First-principles data

[DFT (r2SCAN)] MgCaSrP2 (space group Cmc21): r2SCAN-calculated ε_inf = 7.09
[DFT (r2SCAN)] CdNd2O2Se2 (space group P42/nmc): r2SCAN-calculated ε_inf = 6.01